Computed values

AlHF adsorbed on the Rh (111) facet; rev-vdW-DF2 (remark: a bond is so stretched that an adsorbate may be little more than its pieces); shortest Al-Rh distance (adsorbate Al, surface Rh) 2.43 Å; shortest H-Rh distance (adsorbate H, surface Rh) 1.61 Å; d(Al–F) in the adsorbate 1.66 Å